First-principles data

r²SCAN+rVV10 predicts that C20H26Cl6N6O4Pu in P-1 has a mean Bader basin volume (N) of 13.3 Å³, a mean Bader basin volume (H) of 4.3 Å³, a mean Bader basin volume (Pu) of 15.7 Å³, a mean Bader basin volume (C) of 9.9 Å³, a mean Bader basin volume (O) of 18.8 Å³ and a mean Bader basin volume (Cl) of 33.4 Å³.
DFT (r2SCAN) predicts that Sc6PSe3S2 in C2/m has an electrons per atom (filled shells, S 3p) of 4.8 and a band centre from the Fermi level (filled shells, S 3p) of -5.64 eV.
DFT (r2SCAN) gives magnesium hexafluorostannate in P312 an electron mass (in the ab plane) of 0.65 m_e and an electron mass (along c) of 0.62 m_e.
r²SCAN+rVV10 shifted to the HSE06 gap predicts that C34H32CoN6O6 in P-1 has a refractive index at long wavelengths of 1.80, an electronic permittivity of 3.23, a refractive index at 589 nm of 1.94, a birefringence at long wavelengths of 0.258, a birefringence at 589 nm of 0.514 and an onset of direct absorption at 1 per μm of 2.25 eV.